First-principles data

Formula & System & Method & Remark & Result \\
\hline
(101) surface of α-cristobalite SiO2 bearing 2.4 trimethylsiloxy and 2.4 OH groups per square nanometer & O atom (in C2H4O; bonded to C, and to Si of the surface; accepting an H bond from O) of reacted MeCHO (turned into C3H7O (with CH3 from the slab, on Si)), 0.61 nm⁻² coverage & HSE06 ΔSCF on r2SCAN+rVV10 geometries & its lab check passed, but had no case like this; one of several forms of this termination; other products may be lower & O 1s XPS binding energy referred to the vacuum level of the surface before adsorption and calibrated to a single measured peak 536.91 eV; XPS chemical shift of O 1s from the substrate component -0.32 eV \\
amorphous Al2O3 with 7.2 OH per nm² & surface O atom (bonded to 3 Al; accepting an H bond from O; 2.9 Å below the adsorbate-free surface's top heavy atom) beside intact adsorbed GeCl4, coverage 0.90 per nm² & HSE06 ΔSCF on r2SCAN+rVV10 geometries & its lab check passed, but had no case like this; one small patch, and a learned potential made the glass; the surface is metastable, as it has a lower form; a bond of the surface opens & O 1s XPS binding energy referred to the vacuum level of the surface before adsorption and calibrated to a single measured peak 536.02 eV; XPS chemical shift of O 1s from the substrate component 0.03 eV \\
hydroxylated (-111) face of monoclinic-phase HfO2 bearing 2.3 terminal and 2.3 bridging OH groups per square nanometer & O atom (bonded to C) of intact adsorbed tricarbonyl(2,3-dimethylbutadiene)ruthenium, 0.76 nm⁻² coverage & r2SCAN ΔSCF on r2SCAN+rVV10 geometries & its lab check passed, but had no case like this & O 1s XPS binding energy referred to the vacuum level of the surface before adsorption and calibrated to a single measured peak 539.30 eV; XPS chemical shift of O 1s from the substrate component 4.09 eV; O 1s CLS in the initial-state approximation, relative to the substrate peak 3.14 eV; final-state component of the O 1s CLS (referenced to the substrate line) 0.95 eV \\
amorphous HfO2 film with TiN(001) top and bottom electrodes and 5.2 × 10¹⁴ cm⁻² of extra oxygen & O atom (bonded to 1 Mg at 1.91 Å and 2 Hf at 2.00 to 2.04 Å; bonded to the added Mg; 4.2 Å into the amorphous HfO2 from the electrode's outer plane) at Mg on Hf's site (3.1 Å into the amorphous HfO2 from the electrode's outer plane) in a stack & LAK ΔSCF on r2SCAN geometries & atoms' shifts narrowly missed their lab check; one small model of the interface; the stack has a lower, rebuilt form; the oxide's binding energies are probably too high & O 1s CEBE (zero at EF, scale calibrated to one measured line) 529.13 eV \\
bare NiAl(110) & O atom (bonded to 2 Al and Ni of the surface) of reacted N2O (split into N2 (on Ni) and O (on Al and Ni)), coverage 1.08 per nm² & PBEsol ΔSCF on r2SCAN+rVV10 geometries & its lab check passed, but had no case like this; other products may be lower & oxygen 1s electron binding energy below the Fermi level after calibration against a single experimental peak 529.99 eV \\
gaseous octamethylcyclotetrasiloxane (OMCTS) & O atom (bonded to 2 Si; one of 4 alike), molecule in vacuo & r2SCAN ΔSCF on r2SCAN+rVV10 geometries & - & O 1s photoelectron peak position on a vacuum-referenced binding-energy scale calibrated with one experimental line 537.10 eV; shift in O 1s core ionisation energy relative to oxygen attached to 2 H in H2O gas -2.80 eV; initial-state contribution to the O 1s core-level shift relative to O bonded to 2 H in gas-phase H2O -0.69 eV; screening term in ΔEB(O 1s) relative to O bound to 2 H in H2O(g) -2.11 eV \\
Si(100)-(2×1) slab with one OH at the same end of every dimer in a row and one H at the opposite end & O atom (in ClMoO2; bonded to Mo; one of 2 alike) of the adsorbed product of the step O-H* + MoO2Cl2 → O-MoO2Cl* + HCl, 0.85 nm⁻² coverage & HSE06 ΔSCF on r2SCAN+rVV10 geometries & its lab check passed, but had no case like this; the product may have lower forms; less sure, as electrons probably drifted into a level that the hole pulls down & O 1s XPS binding energy referred to the vacuum level of the surface before adsorption and calibrated to a single measured peak 535.45 eV \\
Ir(111), with a quarter layer of O in fcc hollows (2×2) & O atom (bonded to Ru, and to Ir of the surface; one of 3 alike) of intact adsorbed RuO4, coverage 0.98 per nm² & RPBE ΔSCF on r2SCAN+rVV10 geometries & its lab check passed, but had no case like this; a bond of the surface opens & oxygen 1s electron binding energy below the Fermi level after calibration against a single experimental peak 529.75 eV \\
hydroxylated monoclinic ZrO2(-111) surface (4.5 bridging OH/nm²) & surface O atom (bonded to 2 Zr, and to Zr of the adsorbate; 0.4 Å below the adsorbate-free surface's top heavy atom) beside the adsorbed product of the step (O)2Zr(NMe2)2* + H2O → (O)2Zr(NMe2)(OH)* + HNMe2 (earlier: Zr(NMe2)4 binds at O-H and loses NMe2 as HNMe2, then the grafted group loses NMe2 as HNMe2 to another O-H), 0.75 nm⁻² coverage & PBEsol ΔSCF on r2SCAN+rVV10 geometries & its lab check passed, but had no case like this; the product may have lower forms & O 1s XPS binding energy referred to the vacuum level of the surface before adsorption and calibrated to a single measured peak 534.42 eV; XPS chemical shift of O 1s from the substrate component -0.41 eV \\
TiN(111) slab capped by a complete O plane in place of the next N plane, with one O–H bond per three capping O atoms & O atom (in HO2; bonded to O, and to Ti of the surface) of reacted O2 (turned into HO2 (with H from the slab, on Ti)), 1.08 nm⁻² coverage & PBEsol ΔSCF on r2SCAN+rVV10 geometries & its lab check passed, but had no case like this; an idealized termination; other products may be lower & oxygen 1s electron binding energy below the Fermi level after calibration against a single experimental peak 531.76 eV \\
bare amorphous InGaZnO4 & O atom (bonded to H and C; donating an H bond to O) of intact adsorbed acetic acid, coverage 0.86 per nm² & HSE06 ΔSCF on r2SCAN+rVV10 geometries & its lab check passed, but had no case like this; one small patch, and a learned potential made the glass; at best metastable, as a reacted form is lower & O 1s XPS binding energy referred to the vacuum level of the surface before adsorption and calibrated to a single measured peak 538.68 eV; XPS chemical shift of O 1s from the substrate component 2.64 eV \\
Ru(0001), with a quarter layer of O in hcp hollows (2×2) & O atom (in CH3O3S; bonded to S, and to Ru of the surface; one of 3 alike) of reacted MeSO3H (split into CH3O3S (on Ru) and H (on O)), coverage 0.99 per nm² & r2SCAN ΔSCF on r2SCAN+rVV10 geometries & its lab check passed, but had no case like this; other products may be lower & oxygen 1s electron binding energy below the Fermi level after calibration against a single experimental peak 532.20 eV \\
pristine CoSi2(111) terminated by a complete Si–Co–Si triple layer & O atom (bonded to C; one of 3 alike) of intact adsorbed Co(CO)3(NO), 0.91 nm⁻² coverage & PBEsol ΔSCF on r2SCAN+rVV10 geometries & its lab check passed, but had no case like this; at best metastable, as a reacted form is lower & oxygen 1s electron binding energy below the Fermi level after calibration against a single experimental peak 532.88 eV \\
Mo(110), with half a layer of O in threefold hollows (2×1) & O atom (bonded to C, and to Mo of the surface) of intact adsorbed RuCpEt(CO)2, coverage 0.89 per nm² & PBEsol ΔSCF on r2SCAN+rVV10 geometries & its lab check passed, but had no case like this & oxygen 1s electron binding energy below the Fermi level after calibration against a single experimental peak 531.56 eV \\
amorphous InGaZnO4 with an amorphous SiO2 overlayer & mean line of the regular O atoms inside the amorphous SiO2 in a stack & PBEsol ΔSCF on HSE06 geometries & one small model of the interface; includes this model's interface dipole & O 1s photoelectron binding energy Eb (from the a-InGaZnO4 valence-band top, scale anchored to one experimental line) 530.57 eV \\
bare RuAl(110) & O atom (bonded to H and C, and to Ru of the surface) of intact adsorbed HCOOH, coverage 1.00 per nm² & RPBE ΔSCF on r2SCAN+rVV10 geometries & its lab check passed, but had no case like this; at best metastable, as a reacted form is lower & oxygen 1s electron binding energy below the Fermi level after calibration against a single experimental peak 533.29 eV \\